compound, space group, system, functional, remark, result
Co₂Ir₂Sb₄TeSe₃, P1, -, optB88-vdW+U, doubtful, average electron effective mass 1.25 m₀
NaNCO, Cmcm, -, rVV10, -, V/N 14.0 Å3/atom
SrAuCuSi₂, F222, -, HSE06 hybrid DFT, -, electronic density of states near the Fermi level (within about 0.4 eV) 0.264 states/eV per atom
Mg₂CdZnTe₄, R3m, -, SevenNet-l3i5 (machine-learned potential), -, elastic stiffness coefficient c44 11.39 GPa; ν (Hill average) 0.333; polycrystalline longitudinal elastic wave velocity v_l 3.403 km/s; transverse wave speed c_T in a polycrystalline solid 1.704 km/s; θ_D^el 176.1 K
AlBP₂, P3m1, -2% uniaxial deformation along [112̄0], HSE06 hybrid DFT, -, theoretical bandgap 0.92 eV
HfZrPtSe₆, P3m1, -, sX-LDA, doubtful: the gap is so narrow that the bands may be crossed or inverted, "theoretical direct gap E_g,dir 1.083 eV"
CsRb₂LaI₆, R3, -, PET-MAD-S 1.6+D3(BJ) (machine-learned potential), -, G_VRH 2.19 GPa; polycrystalline Young's modulus (Hill) 6.12 GPa; elastic stiffness coefficient c11 13.86 GPa; elastic stiffness coefficient c12 10.42 GPa; elastic stiffness coefficient c13 7.36 GPa; elastic stiffness coefficient c33 11.66 GPa
Mg₂Co₃As, R3̄m, -, MS-PBEl, -, formation energy per atom -0.25 eV/atom
WC-type HfS, -, -, r2SCAN meta-GGA, -, formation energy per atom -1.71 eV/atom
RaSrPd₂O₆, P3m1, -, DFT-LDA, doubtful: it includes the strain energy of another functional's geometry, excess enthalpy over a mechanical mixture of P63mc RaPdO₃ and P63mc SrPdO₃ 16.24 meV atom⁻¹
TiAl₂Si, Cmcm, keeping the ZrAl₂Si lattice, r2SCAN meta-GGA, -, average nearest-neighbor distance 2.613 Å; average of the 13 shortest interatomic distances from the Ti site 2.987 Å
PtSeSO₈, Cm, -1.6% isotropic strain within the (010) plane, HISS, -, theoretical bandgap 4.64 eV
TaNiGa, P6̄2m, -, DFT (PBEsol), -, elastic stiffness coefficient c33 268.4 GPa; elastic stiffness coefficient c44 125.4 GPa; ν (Hill average) 0.309; polycrystalline longitudinal elastic wave velocity v_l 5.157 km/s; transverse wave speed c_T in a polycrystalline solid 2.712 km/s; θ_D^el 375.5 K
MgCN₂, R3̄m, +1% isotropic strain within the (112̄0) plane, MS2, -, theoretical bandgap 4.14 eV
ordered PbGe₀.₅Sn₀.₅, P3m1, -, DFT-LDA, -, lowest zone-centre optic mode frequency (negative when imaginary) 22.44 cm-1
CsRbTe, P4₂/mmc, -, r2SCAN meta-GGA, -, formation energy per atom -1.22 eV/atom
Bi₄Sb₂S₃, P3̄m1, -, DD-r2SCANH, -, theoretical bandgap 0.67 eV
Ba₄Se₂BrCl₃, Cm, -, DFT (PBEsol), doubtful, harmonic mean of the directional hole effective masses 4.030 m₀
Hf2NiAu, P4mm, -, DFT (PBEsol), -, lowest zone-centre optic mode frequency (negative when imaginary) 97.06 cm-1; phonon-limited basal-plane resistivity at 300 K 18.09 μΩ·cm; c-axis resistivity due to electron-phonon scattering at 300 K 19.87 μΩ·cm; e-ph coupling constant 0.281; electron mean free path λ (300 K) 7.429 nm
fergusonite LuNbO₄, -, +0.8% uniaxial deformation along [100], MACE-MPA-0+D3(BJ) (machine-learned potential), -, V/N 11.9 Å3/atom
AgSnGaF₆, P312, -1% isotropic strain within the (112̄0) plane, HSE03, -, "theoretical direct gap E_g,dir 4.252 eV"
GaCl₃, R3̄, at 3 GPa, r2SCAN+D3(BJ), -, lowest zone-centre optic mode frequency (negative when imaginary) 99.49 cm-1
CrGa₂Te₄, P3̄m1, -, LDA+U, -, total magnetic moment per atom 0.55 Bohr magnetons per atom
Ta₃W₅N₈, C2/m, -, r2SCAN meta-GGA, doubtful, excess enthalpy over a mechanical mixture of P63mc WN and P63mc TaN -11.78 meV atom⁻¹